DFT results

| crystal | symmetry | case | theory | remark | result |
|---|---|---|---|---|---|
| amorphous SiO2 with 4.1 OH per nm² | - | etch step (*O)2SiF2 + H2O(g) → (*O)SiF2(OH) + *OH (H2O breaking the Si-O back bond), at a site where one Si atom starts bonded to F at 1.58, F at 1.58, O at 1.59, O at 1.61 Å, 1.45 nm² cell | r2SCAN+rVV10 | not checked against measurements; one patch of a glass that a learned potential made; one site of one small amorphous model; the reference surface relaxed to a lower form; the surface is metastable, as it has a lower form | energy of adsorption before the reaction step (negative if bound) -0.44 eV; energy of the product relative to the separated reactants -0.24 eV; reaction energy from the separated reactants to the product, at the best site found -0.40 eV |
| the gas-phase dissociative ionization e⁻ + TaOCl → TaCl + O⁺ + 2 e⁻ | - | - | CCSD(T)//ωB97X-D3(BJ) | not checked against measurements; a ground state's spin is unsure; lacks the spin-orbit correction | thermochemical threshold Eth(0 K) 21.72 eV |
| cadmium–barium neutral-atom pair in isolation | - | zero of energy at infinitely separated atoms, lowest electronic state obtained | scalar-relativistic LDA | not checked against measurements | pair potential V(r) at r = 1.4 Å 55.54 eV; pair potential V(r) at r = 1.5 Å 38.42 eV; pair potential V(r) at r = 1.6 Å 26.85 eV; pair potential V(r) at r = 1.8 Å 13.46 eV; pair potential V(r) at r = 2 Å 6.973 eV; pair potential V(r) at r = 2.2 Å 3.729 eV |
| interstitial H at the coincidence interface of Si-terminated NiSi2(111) with Ti-terminated TiN(111) | - | 1 solute per 0.88 nm², 7:12 surface unit cell match, twist angle 10.9°, TiN strain -2.8% and -2.8% | DFT (PBEsol) | not checked against measurements; an idealized interface, with no sites tried inside the TiN | most negative segregation energy from an interstitial site in bulk NiSi₂ (negative if segregation is favoured) -1.74 eV |
| substitutional F at a lattice site 4.5 Å below the stepped Rh(211) surface | - | - | BEEF-vdW on rescaled rev-vdW-DF2 geometries | the same calculation in rev-vdW-DF2 missed its lab check on pure metals | ΔE for host + HF(g) → host with F replacing one Rh + ½ H₂(g) + Rh(s) 3.50 eV |
| gas-phase dissociation Si(NMe2)(OMe) → Si(OMe) + NMe2 | - | - | r2SCAN-D4//ωB97X-D3(BJ) | not checked against measurements | BDE(0 K) 3.73 eV |
| Mo | Im-3m | Ti-N pair (Ti on Mo's site and interstitial N), 108-site supercell, 3.52 Å apart, sharing 2 host neighbours, N beside 6 Mo | DFT (r2SCAN) | - | shortest nitrogen-molybdenum distance 1.94 Å |
| gaseous WCl4(OH)⁺ | - | singlet, cation of: tetrachloro(hydroxo)tungsten | ωB97X-D3(BJ) | - | vibrational zero-point energy 0.519 eV; min. harmonic vib. freq. 31 1/cm; highest ν_harm 3834 1/cm |
| amorphous In-Ga-Zn oxide (In:Ga:Zn = 2:1:2) | - | O atom (bonded to 3 In; 3.23 Å from the defect) at an O vacancy holding one H (charge +1; as H on metal; the missing O was bonded to 2 In, 1 Ga and 1 Zn; nearest metals Zn at 1.9 Å, In at 2.2 Å, Ga at 2.4 Å, In at 2.6 Å and Zn at 3.1 Å) | DFT (r2SCAN) | such values missed their lab check; a learned potential made the glass | C_Q (e²qQ/h) of ¹⁷O 5.12 MHz; electric-field-gradient (EFG) asymmetry η 0.21 |
| gas-phase reaction InCl3(PMe3) → InCl3 + PMe3 | - | - | a collision-limit estimate on ωB97M-V//PBE0-D3(BJ) | not checked against measurements | upper bound on log10(k∞/s⁻¹) at 200 °C 2.3; upper bound on log10(k∞/s⁻¹) at 300 °C 5.0; upper bound on log10(k∞/s⁻¹) at 400 °C 6.9 |
| gas-phase reaction HfCpCl3 + SiH(OSiH3)3 → HfHCl3 + Si(OSiH3)3(cyclo[CHCHCHCHCH]) | - | second reactant: a molecular model of a hydride; surface modeled: silica | ωB97X-D3(BJ) | - | Hf–C interatomic distance for the bond that reacts in the first reactant 2.47 Å; MBO of the reacting Hf–C bond in reactant 1 1.82; Hirshfeld charge of Hf in the first reactant 0.56 e; separation between the Si and H atoms of the second reactant's reacting bond 1.47 Å; Mayer bond order in reactant 2 of the Si–H bond involved in the reaction 0.97; partial atomic charge (Hirshfeld) on the reacting silicon of the second reactant 0.56 e |
| oxygen-doped wurtzite Al₀.₆₇Sc₀.₃₃N (6.25% of the anion sites) with 2.08% compensating cation vacancies | - | unstressed, one Al₃₁Sc₁₆N₄₅O₃ SQS, uniform polarity inversion across the flat-layer hexagonal state | r2SCAN+rVV10 | not checked against measurements | energy barrier for polarization reversal 91.8 meV per formula unit; ΔE between final and initial polarization states, E_final − E_initial, with dopants kept on their original sites 8.7 meV per formula unit |
| Σ21 (541)[-111] symmetric tilt grain boundary in fcc Au | - | - | DFT (r2SCAN) | may depend on the cell's size | minimum Au-Au distance 2.67 Å |
| amorphous oxide with a metal composition of In:Ga:Zn = 3:2:1 | - | O atom (of a hydroxyl; neighbours Zn at 2.06 Å (which has 5 O), Ga at 2.11 Å (5 O), In at 2.49 Å (6 O); H at 0.970 Å; 0.97 Å from the defect) at interstitial H (charge -1; as a hydroxyl; nearest metals Zn at 2.5 Å, Ga at 2.5 Å, In at 2.7 Å, In at 2.8 Å and Ga at 3.0 Å) | DFT (r2SCAN) | not checked against measurements; a learned potential made the glass; metals trap two of the electrons, and in HSE06 such forms are almost never as stable as charge +1; without the cell's charged background, about 0.2 eV higher per unit of positive charge; with the core hole its sign may differ | O 1s XPS binding energy shift (initial-state approximation) referenced to the mean of all O sites in the defect-free film -0.03 eV; O 1s binding energy shift without final-state effects, relative to the same atom in the absence of the defect 0.61 eV |
| an extra B atom in amorphous MoN | - | mean over cells, without zero-point energy | DFT (r2SCAN) | not checked against measurements; a learned potential made the glass | solution energy at the most stable site (per atom, from α-rhombohedral B) -0.74 eV |
| amorphous InGaZnO4 of low density (4.75 g/cm³) | - | O atom (bonded to 1 Ga and 3 Zn at 1.81 to 2.32 Å), defect-free, quenched sample 3 | HSE06 on r2SCAN geometries | such values missed their lab check; a learned potential made the glass | C_Q (e²qQ/h) of ¹⁷O 3.33 MHz |
| amorphous ternary oxide containing indium and gallium in a mole ratio of 1 to 5 | - | In atom (bonded to 6 O at 2.12 to 2.40 Å), undefected host, quenched structure no. 2 | HSE06 on r2SCAN geometries | such values missed their lab check, which had only other elements; a learned potential made the glass | ¹¹⁵In NQCC (C_Q) 164 MHz |
| gas-phase dissociative ionization e⁻ + Si(nPr)Cl3 → SiCl3 + nPr⁺ (rearranged) + 2 e⁻ | - | - | CCSD(T)//ωB97X-D3(BJ) | not checked against measurements | thermochemical threshold Eth(0 K) 11.22 eV |
| reaction Hf(N(CH3)2)N* → Hf(N(CH3)2)* + N* on Hf/N-terminated HfN(100) | - | - | optB88-vdW//rev-vdW-DF2 | the same calculation in rev-vdW-DF2 missed its lab check; the program warned about an electronic state; the saddle has no imaginary mode on a rigid slab; the top lies below the separated reactants or products | energy barrier for the surface reaction from the adsorbed initial state 2.60 eV |
| S substituting for Si at the coincidence interface of Si-terminated CoSi2(111) with two sheets of graphene | - | area per solute 1.10 nm², commensurate at 3:7 surface cells, twist angle of 10.9°, in-plane strains of 0.1% and 0.1% in the graphene | r2SCAN+rVV10 | not checked against measurements; an idealized interface, with no sites tried inside the graphene | lowest segregation energy, referenced to a substitutional site in bulk CoSi₂ (negative values favour segregation) -1.93 eV |
| the gas-phase reaction AuMe3(PF3) → AuMe3 + PF3 | - | - | PBE0-D3(BJ) | this method missed its lab check | bond strength as the dissociation enthalpy at T = 298 K 115.6 kJ/mol; entropy change of the reaction at 298 K and 1 bar 162 J/(mol K) |
| gaseous PtMe | - | name: methylplatinum | B2GP-PLYP-D3(BJ)//ωB97X-D3(BJ) | not checked against measurements | vertical IP 8.97 eV |
| the gas-phase dissociation Sb(SH)2⁻ → Sb(SH)⁻ + SH | - | - | ωB97M-V//ωB97X-D3(BJ) | not checked against measurements | dissociation energy (T = 0 K) 2.84 eV |
| NH3 adsorbed on Al-terminated θ-CuAl2(001) | - | - | rev-vdW-DF2 | this method missed its lab check on binding energies | harmonic free energy of adsorption at 10 Pa and 200 °C 0.23 eV; harmonic free energy of adsorption at 10 Pa and 300 °C 0.45 eV; harmonic free energy of adsorption at 10 Pa and 400 °C 0.66 eV |
| silicon–tellurium neutral-atom pair in isolation | - | lowest electronic state found, unrestricted calculation | scalar-relativistic r2SCAN | - | ⟨S**2⟩ at r = 0.25 Å 0.00; ⟨S**2⟩ at r = 0.3 Å 0.00; ⟨S**2⟩ at r = 0.35 Å 0.00; ⟨S**2⟩ at r = 0.4 Å 0.42; ⟨S**2⟩ at r = 0.45 Å 6.01; ⟨S**2⟩ at r = 0.5 Å 2.01 |
| interstitial O in amorphous In-Ga-Zn oxide (In:Ga:Zn = 1:3:6) | - | at a site where it rests at charge 0 as a peroxide ion, with O bonded to Zn at 1.96 Å, Zn at 1.98 Å, and O bonded to Zn at 2.01 Å, Zn at 2.07 Å | HSE06 (relaxed in HSE06) | a learned potential made the glass; not checked against measurements, and a related check on crystals missed; one site in one model | (-/2-) thermodynamic transition level below the conduction band edge 1.39 eV; (-/2-) thermodynamic transition level above the valence band edge 1.40 eV |
| w-GaN:Gd with Gd at 16.7% of cation sites | - | unstressed, one Ga₄₀Gd₈N₄₈ SQS, uniform polarity inversion across the flat-layer hexagonal state | DFT-LDA | the same calculation in r2SCAN+rVV10 missed its lab check; real films switch at far lower fields | Ec (intrinsic, max. path slope, forward) 30.9 MV/cm; backward-switching intrinsic Ec, from the steepest gradient of the energy–polarization path 30.6 MV/cm |
| In₂RuLi | Fm3̄m, No. 225 | - | DFT (PBEsol) | not checked against measurements | product of bulk resistivity and electron mean free path, ρ₀λ, for constant mean free path 9.80 ×10⁻¹⁶ Ω m² |
| gaseous Si(CF3)F2 | - | name: difluoro(trifluoromethyl)silicon | r2SCAN-D4//ωB97X-D3(BJ) | this method's mean absolute error is over its lab check's limit | adiabatic electron affinity (AEA) 2.46 eV |
| BF₃ on clean Ta(110) | - | not dissociated, surface concentration 0.81E14 cm-2 | r2SCAN+rVV10 | - | min. d(B–Ta), adsorbate B to surface Ta 2.46 Å; min. d(F–Ta), adsorbate F to surface Ta 2.28 Å; largest adsorption-induced change in B-F bond length 0.112 Å |
| PtAl | P213 | free-standing 0.59 nm diameter [111] nanowire, 16 atoms per repeat, as Al8Pt8 | DFT (r2SCAN) | partly reconstructed from the ideal cut | g(EF), electronic density of states per atom at the Fermi level 0.530 states/(eV atom) |
| NiSi | Pnma | free-standing 0.77 nm thick (100) film, 12 atomic layers, both faces Si-terminated and cut 0.87 Å above the next Ni layer, with 5.4 H atoms/nm² adsorbed in an ordered layer on the top face | DFT (r2SCAN) | - | H height above the topmost atom of the film -0.22 Å; smallest H adatom–Ni nearest-neighbour separation 1.65 Å |